SnSr6GeO2 (Imm2, #44) by LDA -> volume 24.8 Å³/atom
AuAg8 (I4/mmm) by r2SCAN -> lattice constant a 8.695 Å, lattice constant c 4.119 Å, density 11.30 g/cm³, mean distance to the nearest neighbour 2.895 Å, shortest distance between two atoms 2.892 Å
Ba2CaCu2ZnO6 (P4/mmm), (101) surface, 7.3 Å film by HSE12s (remark: doubtful: it includes the strain energy of another functional's geometry) -> surface energy 0.53 J/m2
Hf5CN4(1 0 0) surface (C2/m, #12), t_film = 13.9 Å by PBEsol -> density of states within about 0.2 eV of the Fermi level 0.283 states/eV per atom
Ga3Sc5N8 (P2/m, #10) by r2SCAN+SOC -> calculated widest gap near the Fermi level 1.433 eV, calculated gap between filled and empty levels 1.433 eV
SnGa2Te (I-42d, #122), Cd_Ga, dopant: Cd, 6.25% by r2SCAN -> lattice constant a 6.201 Å, lattice constant c 12.58 Å, mean distance from the doped site to its 4 nearest neighbours 2.805 Å, change in volume per atom 0.912 %
MoTiV2O8 (Cmm2, #35) by r2SCAN -> lattice constant a 6.495 Å, lattice constant b 6.557 Å, lattice constant c 5.839 Å, density 4.991 g/cm³, mean distance to the nearest neighbour 1.918 Å, shortest distance between two atoms 1.874 Å
CaTi2O4-type magnesium aluminate, P_Mg, dopant: P, 25% by r2SCAN -> calculated gap between filled and empty levels 1.796 eV
W2Ta2S7Te (P1, #1), neutral Vac_W (5-fold site), pure-element reservoirs, 24-atom supercell by LDA (remark: doubtful: it includes the strain energy of another functional's geometry) -> formation energy 3.82 eV
Bi2Sr3O(1 1 0) surface (Cmcm, #63), t_film = 3.8 Å by HSE06 (remark: doubtful: it includes the strain energy of another functional's geometry) -> surface energy 0.57 J/m2
Zn2CdSTe2(11-20) surface (P3m1, #156), t_film = 8.5 Å by LDA -> electron affinity 4.17 eV
HfNiGa (P-62m), Li substituting for Ga, 1 in 9 by r2SCAN -> substitution energy 1.67 eV
Hf3P (Cmcm), neutral Hf vacancy (10-fold site), 24-atom cell by r2SCAN+SOC -> density of states within about 0.4 eV of the Fermi level 0.683 states/eV per atom
Cu2GeSTe2(1 0 0) surface (Imm2, #44), t_film = 6.2 Å by r2SCAN -> surface energy 0.36 J/m2
dihafnium sulfide (P63/mmc, #194), Cu_Hf, 1 out of 16 by r2SCAN -> lattice constant a 3.365 Å, lattice constant c 11.77 Å, mean distance from the doped site to its 3 nearest neighbours 2.735 Å, change in volume per atom -0.711 %
CdPb2Te3 (P-3m1, #164) by PBEsol -> volume 31.2 Å³/atom